Calculated properties

When monoclinic Hg2OI (C2/c) is calculated with vdW-DF-cx (remark: doubtful: it includes the strain energy of another functional's geometry), the formation energy per atom is -0.53 eV/atom.
We ran vdW-DF-cx on a two-dimensional (2D) nanosheet of trigonal HfTe2 (P-3m1) (1 ML) (remark: doubtful: it includes the strain energy of another functional's geometry) and found that its formation energy per atom is -0.70 eV/atom.